Calculated properties

Within r2SCAN shifted to the HSE06 gap, LiAg2(BF4)F2 (P1) is found to have a direct absorption onset at α = 1 μm⁻¹ of 4.05 eV, a computed E_onset − Eg of 0.46 eV, a direct absorption onset at α = 10 μm⁻¹ of 6.16 eV, a coefficient of direct absorption for 589 nm light of 0.00 per μm and a η_max of an ideal 0.5 μm thick solar cell (direct transitions only) of 0.3 %.

Within r2SCAN shifted to the HSE06 gap, Y(HF)(BF4)2F (P21/m) is found to have a direct absorption onset at α = 1 μm⁻¹ of 10.37 eV, a computed E_onset − Eg of 0.11 eV, a direct absorption onset at α = 10 μm⁻¹ of 10.85 eV, a coefficient of direct absorption for 589 nm light of 0.00 per μm and a η_max of an ideal 0.5 μm thick solar cell (direct transitions only) of 0.0 %.